Calculations on Ru(acac)2(CO)2 adsorbed on Al-terminated RuAl(100) precovered with 14.9 Al per nm² (1.61 nm² cell, acac: acetylacetonate) with rev-vdW-DF2 (remark: the program warned about an electronic state; an adsorbed state may be short-lived; the layer is metastable) yield a maximum Ru–C bond distance in the adsorbate of 2.02 Å.